bixbyite In2O3 (Ia-3), Mo on In's site, charge +2, spin 1/2, on the In site with 6 O at a mean 2.19 Å, about C2 symmetry, nucleus: In with 6 O at 2.11 to 2.29 Å, 3.39 Å from the atom with the most spin, mean of 2 alike by PBEsol on HSE06 geometries => CQ(¹¹⁵In) 128 MHz, net unpaired spin inside the atomic Voronoi polyhedron 0.016 electrons